DFT results

HSE06 gives C on O's site with added H near the interface of amorphous HfO2 on amorphous In3GaZn2O8 (2.5 Å into the amorphous In3GaZn2O8 from interface 1) (remark: one site in one model; one charge is only metastable; the glass itself may hold the carrier; includes a wider rearrangement of the stack; this method missed its lab check) a transition level above valence band of amorphous In3GaZn2O8 (+2/+1) of 2.33 eV and a transition level above valence band of amorphous In3GaZn2O8 (+1/0) of 3.09 eV.